First-principles data

DFT-r2SCAN run on Pt segregated at the Σ5 (210)[001] symmetric tilt grain boundary in fcc Cu, solute concentration at the boundary of 1 atom/0.86 nm² (remark: this method missed its lab check) finished: segregation energy from a substitutional site in bulk Cu (negative if bound) (most stable site) = -0.35 eV